Calculated properties

Task: estimate the transition-state theory on optB88-vdW//r²SCAN+rVV10 (no better than guessing on published processes) result for the initial uptake of HfCl4 after the inhibitor diethyl disulfide (100 Pa; a layer with a one-molecule gap in each cell wherever it stays) on clean Ru(0001) vs. amorphous HfO2 with 6.7 OH/nm² (p_precursor = 10 Pa) (remark: r2SCAN+rVV10 missed its lab check on sticking probabilities; first steps on ideal surfaces, not a film's selectivity; one patch of a glass that a learned potential made; this approach missed its lab check on selectivity; uptake on HfO2 may be too high; uptake on Ru(0001) is rough).
Answer: log10 uptake rate on Ru(0001) minus log10 uptake rate on HfO2 at 150 °C 0.0, log10 uptake rate on Ru(0001) minus log10 uptake rate on HfO2 at 250 °C 0.0 and log10 uptake rate on Ru(0001) minus log10 uptake rate on HfO2 at 350 °C 0.0